Calculated properties

| Compound | Case | Functional | Remark | Total EI cross section (50 eV) [Å²] | Total EI cross section (70 eV) [Å²] | Total EI cross section (100 eV) [Å²] | Total EI cross section (200 eV) [Å²] | Total EI cross section (500 eV) [Å²] | Total EI cross section (1000 eV) [Å²] |
|---|---|---|---|---|---|---|---|---|---|
| gaseous Y(NEtMe)2(OH) | name: bis(ethylmethylamido)(hydroxo)yttrium | binary-encounter-Bethe (BEB) theory on Hartree-Fock orbitals with an ωB97M-V threshold | not checked against measurements | 25.4 | 27.1 | 26.6 | 21.3 | 12.6 | 7.64 |
| gaseous LaH(tBu)2 | name: bis(tert-butyl)hydridolanthanum | binary-encounter-Bethe (BEB) theory on G0W0 levels//ωB97X-D3(BJ) | not checked against measurements | 31.3 | 32.3 | 30.7 | 23.6 | 13.5 | 8.10 |
| gaseous SnMe2(NMe2) | name: (dimethylamido)dimethyltin | binary-encounter-Bethe (BEB) theory on G0W0 levels//ωB97X-D3(BJ) | not checked against measurements | 19.5 | 20.1 | 19.2 | 14.7 | 8.42 | 5.05 |
| gaseous Ir(acac) | name: (acetylacetonato)iridium | binary-encounter-Bethe (BEB) theory on G0W0 levels//ωB97X-D3(BJ) | not checked against measurements | 24.5 | 25.6 | 24.8 | 19.8 | 11.7 | 7.13 |